| Compound | Space group | Case | Functional | DOS near E_F (about ±0.4 eV) [states/eV per atom] |
|---|---|---|---|---|
| Ti2B3 | #15 | Al-for-B substitution (Al_B) (site 3 of 3), 1/30 substitution | r2SCAN+D3(BJ)-ATM | 0.304 |
| NiPd3Ti4 | Cm | - | GGA-PBEsol | 1.103 |